DFT results

| formula | functional | excess volume [Å] | specific resistance [fΩ m²] |
|---|---|---|---|
| S-doped Cu Σ17(410) grain boundary (spacious substitutional site) | r2SCAN | 0.982 | 0.766 |